DFT results

Ge2ON2 (Cmc21) by r2SCAN shifted to the HSE06 gap => onset of direct absorption at 1 per μm 4.73 eV, calculated onset above band gap 0.62 eV, onset of direct absorption at 10 per μm 5.40 eV, direct absorption at 589 nm 0.00 per μm, efficiency of an ideal solar cell 0.5 μm thick by direct absorption 0.0 %